First-principles data

According to rVV10, In replacing Sn (In_Sn) (site 1 of 3) in Sn3PtS5Te3 (Cm, monoclinic) (substituted fraction x = 1/6) has an energy of substitution of -0.10 eV. According to HISS+SOC, K3LaF6 (C2/m, monoclinic) (remark: doubtful) has a hole effective mass (harmonic mean over directions) of 6.125 m₀. At the GGA-PBEsol level, a (0 1 0) slab of BaRu2Ge2 (Fddd, orthorhombic) (10.5-Å-thick slab) shows an E_surf of 1.62 J m⁻². At the rev-vdW-DF2 level, a neutral Pd vacancy defect (Vac_Pd) in Ca2Pd2Cu4P5 (I4/mmm, tetragonal) (supercell size: 26 atoms, reference: pure elements) (remark: doubtful: it includes the strain energy of another functional's geometry) shows a defect formation energy of 0.51 eV. According to r²SCAN, a neutral Ca-on-Rh antisite (Ca_Rh) (site 4 of 4) in Ca3Rh8In (Cm, monoclinic) (supercell size: 36 atoms, reference: pure elements) has a defect formation energy of 1.04 eV. At the TASK level, the (110) surface of RuCo2Al (Fm-3m) (6.1 Å film) shows a magnetization M of 1.22 Bohr magnetons per atom. At the v2-sregTM level, Na replacing Ti (Na_Ti) (7-fold site) in Ti5Se4 (I4/m, tetragonal) (20% Na doping) shows a mean density of states in a window of roughly ±0.4 eV centred on EF of 0.804 states/eV per atom. According to HSE, Zr3Ni4Bi2Sb2 (I-42m, tetragonal) has a volume per atom of 20.5 Å3/atom. According to r²SCAN+SOC, a (1 0 0) slab of BaIrPdIn2 (P4/nmm, tetragonal) (7.0-Å-thick slab) (remark: doubtful: it includes the strain energy of another functional's geometry) has an E_surf of 0.87 J m⁻². According to HISS, a neutral Cl vacancy defect (Vac_Cl) (site 3 of 3) in KMnCl3 (P-1, triclinic) (30-atom simulation cell) has a computed largest gap near EF of 3.579 eV, a computed occupied-unoccupied gap of 1.329 eV, a net spin magnetic moment per cell of 1 μB and a max. atomic spin moment ms of 4.494 μB. At the r²SCAN level, IrCo (I41/amd, tetragonal) shows a magnetization M of 0.84 Bohr magnetons per atom. According to r²SCAN, Sb replacing S (Sb_S) (next to 1 As and 3 Bi) in Bi3AsS6 (Cmc21, orthorhombic) (substituted fraction x = 1/24) has an energy of substitution of 1.69 eV. According to BEEF-vdW, Hg replacing Na (Hg_Na) in hexagonal elpasolite Cs2NaGaF6 (substituted fraction x = 1/4) (remark: doubtful: the moment doesn't fit the electron count, so bands are partly filled on this k-mesh) has a computed largest gap near EF of 3.225 eV and a computed occupied-unoccupied gap of 0.000 eV. According to HSE, PdPt3P2Te6 (C2/m, monoclinic) has a mean density of states in a window of roughly ±0.4 eV centred on EF of 0.264 states/eV per atom. At the HSE level, Zn6InGa8 (R-3, rhombohedral) (remark: doubtful: it includes the strain energy of another functional's geometry) shows a formation energy of 0.08 eV per atom. According to r²SCAN+D3(BJ), a neutral S interstitial in TiSn3S4Se4 (Pm) (24-atom cell) has a maximum host-atom displacement of 0.926 Å.